First-principles data

compound & method & result \\
\hline
aluminum-doped 4H-SiC with a doping concentration of 10^18.3 cm⁻³, grown at 1900 °C and anion share 1 & VASP (PBEsol) & log10 of the holes per cm³ 17.67; acceptor level 0.160 eV; log10 of the compensating charge per cm³ 13.79; supersaturation -1.39 eV \\
WS2, doped with 10^20.61 cm⁻³ Nb, grown at 1100 °C with anion share 0.85 & our DFT code (r2SCAN) & log10 of the holes per cm³ 20.61; supersaturation -0.206 eV \\